Simulation summary

We ran GW (G₀W₀@PBE) on STO [No. 160] (biaxially strained by +2.25% in the (11-20) plane) (remark: doubtful: the cells may differ in a second way, such as a distortion that only some of them made, so their differences needn't come from the stated change) and found that its theoretical energy gap is 3.95 eV. In experiments on unstrained SrTiO3 (cubic perovskite, Pm-3m), the band gap is 3.2 eV.
We ran r2SCAN+D3(BJ) on In4Se3S [P-6m2] and found that its mass per unit volume is 5.239 g/cc, its avg. NN distance r_NN is 2.614 Å, its a-axis length is 3.984 Å and its c lattice constant is 33.58 Å.
When strontium zirconium titanium oxide (Sr2ZrTiO6) [No. 87] (-0.75% uniaxial strain parallel to [110]) is calculated with PBEsol (remark: doubtful), the hole effective mass (harmonic mean over directions) is 2.042 m0.
When rock-salt lithium hydride is calculated with GLLB-SC, the theoretical lowest direct bandgap is 6.360 eV.
We ran r2SCAN+D3(BJ) on BaNaAgSnSe4 [No. 5] (under 2 GPa pressure) and found that its theoretical energy gap is 1.22 eV.
We ran MACE-MPA-0 (machine-learned potential) on Hf2V2CN3 [No. 12] (biaxially strained by +1% in the (100) plane) and found that its mean atomic volume is 10.7 Å³/atom.
We ran PBEsol on Ba2CaPb3O9 [P-3m1] and found that its average DOS within approximately ±0.4 eV of the Fermi level is 0.387 states/eV per atom.
We ran PBEsol on Cd3Zn3C2Se2 [No. 35] (at the lattice parameters of Cd3Zn3C2Te2) and found that its theoretical energy gap is 0.00 eV.
We ran PBE+D3(BJ) on iridium ditelluride [No. 164] (biaxially strained by +1% in the (0001) plane) and found that its lowest ω_opt(Γ) (< 0 if imaginary) is 118.6 cm-1.
When intermetallic NbSn2 [No. 70] is calculated with r2SCAN, the average DOS within approximately ±0.4 eV of the Fermi level is 0.493 states/eV per atom.
We ran PBEsol on intermetallic YGaSn [No. 189] and found that its mass per unit volume is 6.807 g/cc, its avg. NN distance r_NN is 2.769 Å, its a-axis length is 7.471 Å, its c lattice constant is 4.199 Å and its mean bond length between the Sn site and its 4 nearest neighbours is 2.838 Å.
We ran PBEsol on intermetallic IrRhCo2 [No. 8] (+2% uniaxial strain parallel to [010]) and found that its net magnetization is 0.66 μB per atom.